First-principles data

pair of neutral Cl and V atoms in vacuum, lowest electronic state found, relative to the separate atoms
functional: scalar-relativistic Hartree-Fock
remark: not checked against measurements
interaction energy (0.2 Å apart): 7574.5 eV
interaction energy (0.25 Å apart): 4864.9 eV
interaction energy (0.3 Å apart): 3200.8 eV
interaction energy (0.35 Å apart): 2182.8 eV
interaction energy (0.4 Å apart): 1547.2 eV
interaction energy (0.45 Å apart): 1125.3 eV

an O vacancy with added N near the interface of amorphous HfO2 on amorphous InGaZn4O7, 1.0 Å into the amorphous HfO2 from interface 1
functional: HSE
remark: one site in one model
net spin moment (charge state +3): 2 μB
length of the N atom's shortest bond, to O (charge state +3): 1.221 Å
intrinsic atomic orbital (IAO) charge of the N atom (charge state +3): -0.15 e
largest Hirshfeld spin of one atom, on N (charge state +3): 1.00 μB